Calculated properties

hafnium silicate (HfSiO4) (I41/amd, No. 141), Ag atom occupying a Si lattice site, 1 in every 6 substituted by r²SCAN → total spin magnetic moment of the cell 1 μB, largest atomic spin magnetic moment 0.307 μB
MgTa2O6 (P42/mnm), Co substituting for Mg, 1 in 4 by HSE → substitutional energy 2.65 eV
inverse Heusler Mn2FeAl by MACE-MPA-0 (machine-learned potential) → lowest q = 0 optical phonon frequency ν_opt (minus sign if imaginary) 170.3 1/cm
plutonium oxybromide (PuOBr) (P4/nmm, No. 129), (100)-oriented surface, film thickness 4.0 Å by HSEsol (remark: doubtful: it includes the strain energy of another functional's geometry) → surface energy γ 0.42 J m⁻²
Zr3SSe3Te2 (P3m1, No. 156), As atom occupying a Te lattice site (site 1 of 2), 1 in every 8 substituted by r2SCAN+D3(BJ) → a-axis length 3.810 Å, cell length c 18.99 Å, avg. dopant–NN distance (3 neighbors) 2.670 Å, ΔV_atom/V_atom -1.040 %
(001) MgGaAs surface (C2, No. 5), film thickness 22.5 Å by HSE → electron affinity 2.95 eV
LaPtSi2 (C2/c), Ge substituting for Si (3-fold site), 1 in 16 by HISS → density of states N(E) averaged over approximately EF ± 0.4 eV 0.286 states/eV per atom
Mg15Si (P-6m2) by r²SCAN → density of states N(E) averaged over approximately EF ± 0.4 eV 0.367 states/eV per atom
Ga3Al2P2Sb3 (R3m) by r2SCAN+SOC (remark: doubtful: the average over energy may be far from the value at the Fermi level itself, and can even change the other way) → density of states N(E) averaged over approximately EF ± 0.4 eV 0.026 states/eV per atom
Ti5O2, thin film exposing the (001) face, around 8 angstroms thick, outermost titanium swapped out for vanadium by GGA-PBEsol → nearest-neighbor distance averaged over all atoms 2.017 Å, distance between the outermost atomic planes 6.019 Å, nearest-neighbour distance from a substitution site to the rest of the slab 2.060 Å
Sr5Ta4O15 (P-3m1, No. 164) by GGA-PBEsol → conduction-band effective mass 0.73 m0
Rb2MnCl6 (Fm-3m, No. 225) by PBEsol+DMFT → maximum long-time d-shell magnetic moment in the paramagnetic phase 3.244 μB, largest instantaneous d-electron local moment 3.455 μB
(110) Ti4Ta4W3 surface (C2/m, No. 12), film thickness 13.4 Å by r²SCAN → computed VBM–CBM gap 0.00 eV
SrPb2O2Cl2 (C2/m, No. 12) by TASK → hole conductivity effective mass (directional harmonic mean) 2.864 m0
Rb2SiAs2 (Ibam, No. 72), neutral interstitial Si, periodic cell with 30 atoms by B3LYP → computed width of the largest electronic gap close to EF 2.016 eV, computed occupied-unoccupied gap 2.016 eV
Zr3PtNiAuZn3 (P3, No. 143) by r2SCAN+SOC → density of states N(E) averaged over approximately EF ± 0.4 eV 0.552 states/eV per atom